{"compound": "magnesium cadmium selenide Mg4CdSe5", "space_group": "R3m, no. 160", "method": "r2SCAN+rVV10", "magnetization M [μB per atom]": 0.00}